| compound | space group | case | theory | remark | result |
|---|---|---|---|---|---|
| monoclinic HfO2 | P21/c | Ca on Hf's site, charge -1, spin 1/2, about C1 symmetry, nucleus: O with 3 Hf at 2.04 to 2.19 Å, 2.74 Å from the atom with the most spin | DD-PBE0 on HSE06 geometries | this charge is never the stable one; the sign means little, as η is near 1 | ¹⁷O quadrupolar coupling constant C_Q -1.44 MHz |
| bare Ru(0001) | - | band of the rock of CH3 bonded to Ru and Si (mixed with the rock of CH3 bonded to Si; the 3rd highest in wavenumber of 3 such; 3 modes per cell) at the reacting site after the step SiHMe3 → SiMe3* + H*, 1.0 nm² cell | r²SCAN+rVV10 | not checked against measurements; the product may have lower forms | surface-normal component of the infrared intensity per cell 5.9 km/mol |
| an O vacancy near the interface of SiO2 on Ge(001) | - | 0.5 Å into the amorphous SiO2 from interface 1, total charge +1, reaction: Si-H-Ge → Si-Ge + H on a nearby anion | r2SCAN | one path at one site in one model; not checked against measurements | E_a (forward) 1.73 eV |
| wurtzite GaN | P63mc | interstitial Ir, charge +2, spin 1/2, about Cs symmetry, nucleus: N with 4 Ga at 1.89 to 1.95 Å, 4.05 Å from the atom with the most spin | HSE06 | this charge is never the stable one | smallest-magnitude principal value of the ¹⁴N hyperfine tensor 5.35 MHz; ¹⁴N principal hyperfine coupling constant (middle by magnitude) 5.36 MHz; largest-magnitude principal value of the ¹⁴N hyperfine tensor 11.8 MHz; core polarisation term of the ¹⁴N isotropic HFCC -2.05 MHz |
| amorphous In-Ga-Zn oxide (In:Ga:Zn = 2:3:1) | - | O atom (bonded to 1 In and 2 Ga at 1.86 to 2.11 Å), defect-free, quenched sample 7 | HSE06 on r²SCAN geometries | such values missed their lab check; a learned potential made the glass | ¹⁷O quadrupolar coupling constant C_Q 4.23 MHz |
| adsorbed Pd3 cluster on the basal plane of monolayer 1T-SnS2 | - | lowest-energy structure found, unreacted with the surface | r²SCAN+rVV10 | this method missed its lab check; rests on an intact structure that is metastable against reacting with the surface; this method wrongly makes the bulk metal magnetic | formation energy per atom with respect to bulk metal 1.15 eV |
| 4H-SiC(0001) surface with each topmost Si atom terminated by one H atom | - | etch step (*C)3Si• + PF5(g) → (*C)3SiF + PF4(g) (the dangling bond taking F from PF5), computational cell spanning 0.98 nm² in the surface plane | r²SCAN+rVV10 | not checked against measurements; on the hexagonally stacked one of this polytype's two terraces | initial-state adsorption energy E_ad (negative for binding) -0.22 eV; ΔE_rxn with reactants and products at infinite separation -1.06 eV; energy change on forming the adsorbed products from the separated reactants -1.31 eV; desorption energy E_des of the volatile product 0.25 eV |
| Si_3≡Si• + CH3 near the HfO2/Si(001) interface | - | top interface HfO2/Si(001), no. 1, 0.6 Å on the Si side | r2SCAN | one site in one model; the site was built around H, so may be tight; a lower structure may be missing; its depth differs with its charge; not checked against measurements | passivation reaction energy (negative if exothermic) exchanging atoms with graphite and H2 molecules (Fermi level at mid-gap of Si) -0.94 eV; CH4 passivation energy E_pass with 1/2 H2 evolved (E_F = E_v + E_g/2 of Si, exothermic if negative) 0.30 eV |
| decomposition of SiH2I2* to SiHI2* + H* over Co/Si-terminated CoSi(100) in the presence of coadsorbed PF3 (4.3 nm⁻²) | - | 1.17 nm² of surface per periodic cell | harmonic transition-state theory on RPBE//rev-vdW-DF2 | the reactant is unbound in this method, so this means little | lg(k_fwd/s⁻¹) at 200 °C 1.1; lg(k_fwd/s⁻¹) at 300 °C 3.1; lg(k_fwd/s⁻¹) at 400 °C 4.5 |
| CH3CNC(CH)CH2* dissociating to CH2C(CH)N* + CH3C* on Al/Cu-terminated θ-CuAl2 (101) | - | - | harmonic transition-state theory on rev-vdW-DF2 | this method missed its lab check on barriers; the surface itself rearranges; a lower minimum than the products' lies just after the saddle | lg(k_rev/s⁻¹) at 300 °C, site-normalised, unit coverages 0.3 |
| enol-Hacac/Nb(110) (clean surface) | - | molecular adsorbate, areal density 0.81 nm⁻² | rev-vdW-DF2 | the same calculation in r2SCAN+rVV10 missed its lab check; at best metastable, as a reacted form is lower in r2SCAN+rVV10 | ΔE_ads (negative means binding) -2.96 eV |
| complex of TaH2(CH3)3 with SiH3Cl formed when TaH(CH3)3Cl and SiH4 exchange ligands in the gas phase | - | singlet spin state | r²SCAN-D4//ωB97X-D3(BJ) | not checked against measurements | enthalpy relative to the separated reactants at 298 K 5.9 kJ mol⁻¹ |
| aqueous-phase H2O2 oxidation of the Si(SiH3)(OH)2-SiH3 cluster model of Si at its Si-Si bond | - | explicit solvation by 2 extra waters, 1 molar etchant, oxidation in more than one elementary step | DLPNO-CCSD(T)/CBS//B3LYP-D4 plus ωB97M-V/SMD solvation | this method missed its lab check | ΔG(separated reactants → reactant complex) at 25 °C 18.3 kJ mol⁻¹; Gibbs free energy at 25 °C of adduct intermediate Int1 referenced to the infinitely separated reactants 90.6 kJ mol⁻¹; G_rel of intermediate 2 (adduct, 25 °C, reference: reactants at infinite separation) 44.1 kJ mol⁻¹; ΔG of TS3 relative to separated reactants (Si–O formation, Si–Si and O–O scission, H transfer, 25 °C) 79.0 kJ mol⁻¹; relative Gibbs energy of the post-reaction complex (25 °C, separated reactants as zero) -540.2 kJ mol⁻¹ |
| TS2 structure for aqueous-phase Ge–O scission of Ge(OH)3-OGe(OH)3 (a molecular model of GeO2) by the HF2⁻ anion | - | 4 further explicit waters, etchant at 1 mol/L, associative path; at this point: H transfer | ωB97M-V/SMD//B3LYP-D4 | - | Ge-O Wiberg bond order (bond to the leaving group) 0.43; partial charge on the central Ge from IAO population analysis 1.76 e; leaving O atom charge (IAO) -0.84 e |
| a free-standing (001) film of 6 cation layers cut from antipolar orthorhombic (Pbca) ZrO2 | - | indexed on a 10.1 × 5.3 × 5.1 Å cell, bare, doped with 1 La for Zr and 1 interstitial H per 53 Å² cell, dopants in the second cation layer | PBEsol on r²SCAN+rVV10 geometries | the same calculation in r2SCAN+rVV10 missed its lab check; includes a rearrangement of a face with the dopants in the middle | E_seg vs. slab center (negative favors segregation) -0.892 eV per La |
| clean α-Al2O3(0001) | - | Cl atom (bonded to W, and to Al of the surface; one of 2 alike) of intact adsorbed WOCl4, adsorbed at an areal density of 0.73/nm² | PBEsol ΔSCF on r²SCAN+rVV10 geometries | not checked against measurements; partly dissociated, with a bond stretched by over 18%; at best metastable, as a reacted form is lower; a bond of the surface opens | Cl 2p3/2 binding energy shift relative to Cl bonded to W in gas-phase WOCl4 -1.33 eV |
| tetragonal NbAs | #109 | freestanding 0.68-nm-thick (112)-oriented thin film, 6-atomic-layer slab, asymmetric termination, ordered Cl adsorption on the Nb-terminated top side at a coverage of 3.2 × 10¹⁴ atoms/cm² | r2SCAN | magnetic here, unlike the bulk, perhaps spuriously; functionals differ widely on its moments | max. site magnetic moment 0.78 μB; minimum local magnetic moment (negative if antiparallel to the largest) -0.03 μB; signed sum of atomic magnetic moments in the 13-atom cell 2.41 μB |
| isolated B adatom on Rh(110) | - | - | r²SCAN+rVV10 | not checked against measurements; the slab's magnetism may be an artefact | adsorption energy relative to the free atom (negative = bound) -7.080 eV |
| Si DB backed by three Si atoms near the Si(001)/Al2O3 interface | - | 0.5 Å into the Si from interface 2, the lower (001) face of Si against Al2O3, total charge 0, reaction: among the atoms of Si• + HCl, a step that breaks O-H | r2SCAN | one path at one site in one model; the start was held apart, and is no minimum; the path dips below its end; the start differs between HSE06 and r2SCAN; not checked against measurements | reaction energy 0.20 eV |
| Mo | Im-3m | Cl-S pair (Cl on Mo's site and S on Mo's site), 108-site supercell | r2SCAN | this method missed its lab check on indium's pairs in Cu and Ag; the two sharing one site, which wasn't tried, may be lower | E_bind for the most energetically favourable geometry found (positive if bound) 0.960 eV |
| amorphous oxide of Ga and Zn in the atomic ratio 1:1 | - | O atom (bonded to 2 Ga and 1 Zn; 3.75 Å from the defect) at interstitial H (charge -1; as H on metal; nearest metals Zn at 1.6 Å, Zn at 1.8 Å, Ga at 2.8 Å, Zn at 2.9 Å and Zn at 2.9 Å) | LAK on r²SCAN geometries | such values missed their lab check; a learned potential made the glass; usually not the lowest form at this charge | ¹⁷O quadrupolar coupling constant C_Q 4.96 MHz |
| B on Si's site with added H near the interface of pseudomorphic Si0.75Ge0.25 on Si(001) | - | 0.7 angstroms inside the silicon from interface 1 | HSE06 | one site in one model; the passivant doesn't stay bonded at the defect | net spin moment of the cell at charge -2 0.00 μB |
| amorphous form of AlOF | - | ligand transfer F* + SiBr4 → Br* + SiFBr3, which hands Br to a top Al atom (originally bonded to 4 F and 2 O), simulation cell with a 1.39 nm² cross-section parallel to the surface | RPBE//r²SCAN+rVV10 | r2SCAN+rVV10 missed its lab check on barriers; a lower path may exist; includes a rearrangement after desorption; one site of one small amorphous model; the barrier may be largely the molecule's release from another site; the starting site has a lower form | maximum energy climb along the path through desorption, from any state to a later one 2.16 eV |
| β-Si3N4(0001) at surface densities of 6.0 F nm⁻² and 6.0 NH nm⁻² | - | etch step (*N)2SiF2 + CHF3(g) → (*N)SiF3 + *N(CHF2) (CHF3 breaking the Si-N back bond; once the site has reacted with 1 HF; the site also has a dative bond to *NH2), computational cell spanning 1.50 nm² in the surface plane | HSE06-D3(BJ)//r²SCAN+rVV10 | one edge is a state of the slab's back | calculated initial thin-slab band gap including surface states 5.00 eV; highest occupied level of the slab relative to the vacuum level before reaction -7.13 eV; energy of the lowest unoccupied state of the initial slab, referenced to vacuum -2.13 eV; calculated transition-state bandgap of the thin slab with surface states 2.11 eV; calculated post-reaction thin-slab bandgap (products adsorbed, surface states included) 4.94 eV |
| perovskite SrTiO3 with 1 Bi for Sr and 1 Sc for Ti in 8 formula units | - | one quasi-random cell, stress-free, space group R3 | r²SCAN+rVV10 | not checked against measurements | Bi effective coordination number 5.7; maximum displacement of bismuth atoms from their ideal sites 0.49 Å; mean distance between titanium and its coordinating neighbours 1.942 Å; shortest Ti–X bond (X = any bonded atom) 1.856 Å; Ti effective coordination number 5.6; maximum displacement of titanium atoms from their ideal sites 0.16 Å |
| diffusion of the pair of substitutional P and a vacancy on Ni sites in bulk CsCl-type NiAl | - | - | PBEsol | not checked against measurements; a path might leave an antisite behind | E_m 1.95 eV |
| (100) silicon with a 2×1 dimer reconstruction and every dimer atom singly H-terminated | - | etch step (*Si)2(*SiH)SiH + CF3(g) → (*Si)2(*SiH)Si• + CHF3(g) (CF3• taking H), computational cell spanning 1.18 nm² in the surface plane | rev-vdW-DF2//r²SCAN+rVV10 | not checked against measurements | initial-state adsorption energy E_ad (negative for binding) -0.15 eV; ΔE_rxn with reactants and products at infinite separation -1.21 eV; energy change on forming the adsorbed products from the separated reactants -1.38 eV; desorption energy E_des of the volatile product 0.18 eV |
| Pt(111)/a-Al2O3/Pt(111) | - | O atom (bonded to 3 Al at 1.83 to 1.91 Å; 4.1 Å into the amorphous Al2O3 from the electrode's outer plane) in a stack | LAK ΔSCF on r²SCAN geometries | atoms' shifts narrowly missed their lab check; one small model of the interface; the shift's zero is unsure by a few tenths of an eV | O 1s core-electron binding energy shift (ΔCEBE), zeroed at the mean for amorphous Al2O3 lying 3 to 5.5 Å from the metal -0.72 eV |
| the gas-phase protolysis Ti(N(CH3)2)3Cp + HCOOH → Ti(N(CH3)2)2(HCOO)Cp + HN(CH3)2 | - | - | ωB97M-V//ωB97X-D3(BJ) | this method missed its lab check on activation energies; a lower saddle may exist | enthalpy of the singlet transition state for step 1 of 2 relative to the separated reactants at 298 K -53.3 kJ mol⁻¹ |
| In-O bond breaking by HBr(aq) in In2O3 modeled as an In(OH)2(H2O)-OIn(OH)2(H2O) cluster | - | route starting with metal binding of the new group, in 1 M pre-associated etchant with 3 extra explicit solvent waters | ωB97M-V/C-PCM//B3LYP-D4 | this method missed its lab check; includes the metal's uptake of water; the metal may hold too few waters; forms with a further bridge, which can be much lower, were left out | ΔG(separated reactants → reactant complex) at 25 °C -129.4 kJ mol⁻¹ |
| amorphous SiO2 (4.1 F nm⁻²) | - | ligand transfer F* + Si(CH3)3(NMe2) → NMe2* + SiF(CH3)3, which hands NMe2 to a top Si atom (originally bonded to 3 O and 1 F), simulation cell with a 1.45 nm² cross-section parallel to the surface | rev-vdW-DF2//r²SCAN+rVV10 | r2SCAN+rVV10 missed its lab check on barriers; a higher saddle may lie on the way; one patch of a glass that a learned potential made; the surface is metastable, as it has a lower form | forward activation barrier starting from the adsorbed reactant 1.09 eV; saddle-point energy relative to the separated reactants 0.64 eV; energy barrier of the back reaction from the adsorbed products 1.07 eV; maximum energy climb along the path through desorption, from any state to a later one 1.09 eV |
| cubic Ni3Si | #221 | Ge-on-Si substitution | RPBE on r²SCAN geometries | not checked against measurements | dissolution energy of Ge with elemental bulk Ge and Si as reference states 0.70 eV |